At the r²SCAN+D3(BJ) level, a 2D form of BiSbSTe₂ (R3m, #160) (2 layers thick) (remark: doubtful) shows a conduction band minimum below the vacuum level of 4.3 eV.
At the GGA-PBE level, hcp Hf(10-10) (13.9 Å slab) shows an electronic DOS in a window of about ±0.2 eV centered on the Fermi energy of 1.186 states/eV per atom.